HSE06 gives a neutral Ni-on-Co antisite (next to 10 Co and 2 Ni) in Co8Ni (I4/mmm) (27-atom cell) (remark: doubtful: the cells may be in different spin or electronic states, so their differences needn't come from the stated change) a D(E) averaged from about 0.4 eV below to about 0.4 eV above EF of 0.260 states/eV per atom, a spin polarization around the Fermi energy of -36.54 %, a total magnetic moment per cell of 47.12 μB and a largest local magnetic moment (spin contribution) of 2.100 μB.
PBEsol+SOC gives Co on the Si site (Co_Si) in Pd3Ni3GeSi2 (P31m, trigonal) (1 in every 6 substituted) a D(E) averaged from about 0.4 eV below to about 0.4 eV above EF of 0.475 states/eV per atom, a total magnetic moment per cell of 3.14 μB, a largest local magnetic moment (spin contribution) of 1.977 μB and a maximum on-site orbital magnetic moment (absolute value) of 0.105 μB.
PBEsol predicts that Se on the Te site (Se_Te) (site 1 of 2) in La8PtAs3Te4 (R-3m, rhombohedral) (1 in every 8 substituted) has a D(E) averaged from about 0.4 eV below to about 0.4 eV above EF of 0.589 states/eV per atom.
HSE06 predicts that CoNi4Cu3 (P2/m) has a D(E) averaged from about 0.4 eV below to about 0.4 eV above EF of 0.262 states/eV per atom, a spin polarization around the Fermi energy of -21.75 % and a largest local magnetic moment (spin contribution) of 2.130 μB.